## tetragonal Ba$_2$Po$_5$Te (P4/mmm, No. 123)
r2SCAN results
width of the clear window above the lowest plasmon: 0.14 eV
width of the hyperbolic range of photon energy: 0.00 eV
chroma C*: 32
lightness L*: 90
redness a*: -4
yellowness b*: 31

## rhombohedral SmBN$_2$ (R-3m, No. 166)
PET-OMat, Reuss's bound at 300 K, on a structure that the potential relaxed and DFT didn't results
Reuss bulk modulus at 300 K by a learned potential: 106.1 GPa

## cubic ordered LaAs$_{0.25}$P$_{0.75}$ (Pm-3m, No. 221)
PBEsol results
net magnetic moment: 0.00 μB per atom

## CaSb2S3I2 (C2/m)
r2SCAN+rVV10 results
formation energy: -0.85 eV per atom

## orthorhombic In$_2$YbSe$_4$ (Cccm, No. 66)
r2SCAN+rVV10 results
volume: 26.7 Å³ per atom

## Rb₂KAu₃As₂ (R-3m), temperature: 600, bands: hse06, doping: 20
r2SCAN's bands fitted to HSE06's (with spin-orbit coupling) results
band gap of the bands used, in HSE06 with spin-orbit coupling, negative for an overlap: 1.59 eV

## galena (lead sulfide)
derived from perturbation theory for the dielectric response (r2SCAN) results
largest principal refractive index: 3.79
mean Born charge of Pb: 4.47 e

## tetragonal Sr$_4$Sb$_2$O (I4mm, No. 107)
r2SCAN, of the electrons alone, at long wavelengths results
birefringence: 0.089
refractive index: 2.679

## tetragonal ZnLa$_2$BaO$_5$ (I4/mcm, No. 140)
r2SCAN, of the electrons alone, at long wavelengths results
refractive index: 2.112
birefringence: 0.027

## tetragonal lanthanum oxytelluride (La$_2$O$_2$Te) (I4/mmm, No. 139), temperature: 300
Boltzmann equation in r2SCAN+rVV10 results
mean lattice thermal conductivity at 300 K by the Boltzmann equation in r2SCAN: 8.96 W/(m K)

## K3TiPt2 (P-3m1)
PBEsol results
volume: 38.0 Å³ per atom

## triclinic VPb$_2$O$_2$F$_5$ (P-1, No. 2)
HSE06 results
theoretical band gap: 3.88 eV